{"compound": "Au₄Pd₂Ba", "space_group": "#139", "system": "neutral Au-on-Ba antisite (Au_{Ba}), supercell size: 28 atoms", "method": "GGA-PBEsol", "remark": "doubtful", "density of states within about 0.4 eV of the Fermi energy [states/eV per atom]": 0.451}
{"compound": "HfSeTe", "space_group": "#8", "system": "Sb substituting for Te (Sb_{Te}) (site 4 of 5), substitution level 1/10", "method": "rev-vdW-DF2", "density of states within about 0.4 eV of the Fermi energy [states/eV per atom]": 0.238}
{"compound": "CuPd₂Sc", "space_group": "#123", "system": "Zn substituting for Cu (Zn_{Cu}), substitution level 1/8", "method": "r²SCAN", "density of states within about 0.4 eV of the Fermi energy [states/eV per atom]": 0.429}
{"compound": "AlRh₂Mo", "space_group": "#123", "system": "neutral interstitial O (Oᵢ), supercell size: 32 atoms", "method": "GGA-PBEsol", "density of states within about 0.4 eV of the Fermi energy [states/eV per atom]": 0.457}
{"compound": "Fe₂ZrSr₃O₉", "space_group": "#164", "method": "r2SCAN+rVV10", "density of states within about 0.4 eV of the Fermi energy [states/eV per atom]": 0.085, "DOS spin polarization near E_F [%]": 63.92, "maximum spin magnetic moment on a single atom [μ_B]": 3.350}
{"compound": "Al₃CuCoRhHf₃", "space_group": "#174", "system": "neutral Al-on-Hf antisite (Al_{Hf}), supercell size: 27 atoms", "method": "GGA-PBEsol", "density of states within about 0.4 eV of the Fermi energy [states/eV per atom]": 0.454}
{"compound": "ZrTi2N4", "space_group": "Cmcm", "system": "Sb substituting for Ti, 12.5% Sb", "method": "GGA-PBEsol", "density of states within about 0.4 eV of the Fermi energy [states/eV per atom]": 0.079}
{"compound": "Sn₃Cu₃ZnSiP₈", "space_group": "#5", "method": "WC", "density of states within about 0.4 eV of the Fermi energy [states/eV per atom]": 0.422}